Simulation summary

Within GGA-PBEsol, B1 In1 Sb2 in R3m is found to have an energy of formation of 0.43 eV per atom.
Within GGA-PBEsol, NbZrCrN3 in I4mm is found to have a calculated band gap of 0.00 eV.
Within PET-MAD-S 1.6 (machine-learned potential), Hg1 Mg2 Se1 Te2 in I-4m2 (biaxially strained by +1.2% in the (001) plane) (remark: without LO-TO splitting) is found to have a top optical phonon of 281 cm⁻¹.
Within vdW-DF2, a free-standing 2D crystal of Cd1 I2 is found to have an electron affinity of 4.51 eV.
Within vdW-DF, Al2 In1 Sb3 in Cm (remark: doubtful: it includes the strain energy of another functional's geometry) is found to have an energy relative to the Cm order with 50% unlike pairs of 7.685 meV/atom.
Ba2 Nb1 O6 Sc1 in Pmm2 (biaxially strained by +2.4% in the (010) plane) was studied in r²SCAN (remark: doubtful), where its hole mass (harmonic mean over directions) equals 1.760 m_e.
Within GW (G₀W₀@LDA), zinc-blende GaAs is found to have a calculated band gap of 0.94 eV. In experiments on GaAs (F-43m), the band gap is 1.43 eV (zincblende).
Pt in Fm-3m (at 5 GPa) was studied in rSCAN, where its density of states within about 0.2 eV of the Fermi level equals 1.724 states/eV per atom and its mean Fermi velocity equals 4.295 10⁵ m/s.
4H-SiC in P6₃mc (biaxially strained by -0.75% in the (0001) plane) was studied in GW (G₀W₀@PBE), where its calculated smallest direct gap equals 4.256 eV. Experiment gives unstrained SiC (3C, F-43m) a smallest direct gap of 6.0 eV (298 K).
AgSn2As2 in R-3m was studied in r²SCAN, where its volume equals 23.7 Å³ per atom.
Within PW91, K1 Re2 S6 in Fd-3m is found to have a density of states within about 0.4 eV of the Fermi level of 0.899 states/eV per atom.
Within PET-OMat-S (machine-learned potential), Al1 Ga5 N6 in Cm is found to have a volume of 11.6 Å³ per atom.